First-principles data

[rev-vdW-DF2] Se on Sn's site in free-standing monolayer SnSe (puckered) (remark: the same atoms are lower as another defect; its spin or shape changed in this method; such values missed their lab check): (0/2+) CTL above the VBM = -0.14 eV, (0/2+) CTL below the CBM = 1.15 eV, ε(+2/0) vs. vacuum = -4.67 eV
[r2SCAN] orthorhombic disilicon dinitride oxide (space group Cmc21), Si-site Sb, ground-state configuration in each charge state (remark: not checked against measurements): (−/0) CTL above the VBM = 2.64 eV, linear pressure coefficient of ε(0/-1) − E_VBM = 34 meV/GPa, pressure coefficient of EC − ε(0/-1) = 33 meV/GPa
[HSE06] 3C-gallium phosphide, Ga-site Cr (remark: less sure for a partly filled d or f shell; a charge may not be stable; this method missed its lab check): (2−/−) CTL above the VBM = 2.02 eV, (2−/−) CTL below the CBM = 0.24 eV; vs experiment: GaP (F-43m): defect level above the valence band = 1.85 eV (for Cr, double acceptor (-/=)); GaP (zincblende, F-43m): defect level below the conduction band = 0.5 eV (for Cr, deep acceptor, second level)
[r2SCAN] wurtzite GaN (space group P63mc), Re on Ga's site, net spin 1 μB at charge +1 and 0 μB at charge 0 (remark: one charge would lose its carrier to a band; this method missed its lab check): (0/+) CTL above the VBM = 2.38 eV, (0/+) CTL below the CBM = -0.02 eV
[rev-vdW-DF2] In on Se's site in free-standing monolayer InSe (remark: such values missed their lab check): (−/0) CTL above the VBM = 1.44 eV, (−/0) CTL below the CBM = 0.02 eV, ε(0/-1) vs. vacuum = -4.71 eV
[HSE06] one N atom replacing one O atom in amorphous In-Ga-Zn oxide (In:Ga:Zn atomic ratio 3:1:2), on a host O site, original nearest neighbours Zn (1.93 Å), Zn (1.94 Å) and In (2.05 Å) (remark: a learned potential made the glass; not checked against measurements, and a related check on crystals missed; one site in one model): (−/+) CTL above the VBM = 1.63 eV
[HSE06] alpha-quartz SiO2 (space group P3221), B on Si's site next to interstitial H, in its lowest form at each charge (remark: not checked against measurements): (0/+) CTL above the VBM = 0.07 eV, linear pressure coefficient of ε(+1/0) − E_VBM = 60 meV/GPa, pressure coefficient of EC − ε(+1/0) = 45 meV/GPa
[HSE06] oxygen interstitial in a-InGaZnO4, at a site where it rests at charge 0 as a peroxide ion, with O bonded to Ga at 2.05 Å, and O bonded to In at 2.15 Å, In at 2.21 Å, In at 2.65 Å (remark: a learned potential made the glass; not checked against measurements, and a related check on crystals missed; one site in one model): (2−/0) CTL above the VBM = 1.73 eV
[DD-r2SCAN] diamond cubic silicon (space group Fd-3m), substitutional Be, total spin moment of 0 μB in the 0 charge state and 1 μB in the -1 charge state (remark: the spin is unsure; depends on the cell's size): (−/0) CTL above the VBM = 0.12 eV, (−/0) CTL below the CBM = 1.02 eV; vs experiment: Si (Fd-3m): defect level above the valence band = 0.1915 eV (single crystal, for Be, acceptor), defect level above the valence band = 0.42 eV (for Be, acceptor)
[HSE06] 2H-tungsten diselenide, Se-site Cl (remark: not converged with the cell's size; this method missed its lab check): (0/+) CTL above the VBM = 1.20 eV, (0/+) CTL below the CBM = 0.31 eV
[dielectric-dependent range-separated hybrid r2SCAN] free-standing SnO monolayer with Ge at the Sn site (remark: the defect holds the carrier little better than the perfect sheet does; such values missed their lab check): (−/0) CTL above the VBM = 4.59 eV, (−/0) CTL below the CBM = 1.03 eV, ε(0/-1) vs. vacuum = -2.47 eV
[G₀W₀@r2SCAN + r2SCAN relaxation energies] C (space group Fd-3m), Y on C's site (remark: not converged with the cell's size; less sure for a partly filled d or f shell; the host's gap may be too narrow; not checked against measurements): (0/+) CTL above the VBM = 1.36 eV, (−/0) CTL above the VBM = 2.74 eV